Calculated properties

GGA-PBEsol run on Lu2ZrIn (P4/mmm) finished: electronic DOS in a window of about ±0.2 eV centered on the Fermi energy = 0.944 states/eV per atom, average Fermi velocity = 3.232 10⁵ m/s, VRH shear modulus G = 42.09 GPa, E_Hill = 105.4 GPa, second-order elastic constant C11 = 122.3 GPa, second-order elastic constant C12 = 24.59 GPa
optB88-vdW run on CuO (P4_2/mmc), +4.5% biaxial strain parallel to (100) finished: electronic DOS in a window of about ±0.2 eV centered on the Fermi energy = 0.585 states/eV per atom, average Fermi velocity = 2.786 10⁵ m/s, elastic strain energy = 38.37 meV per atom, mean biaxial stress (tension positive) = 11.92 GPa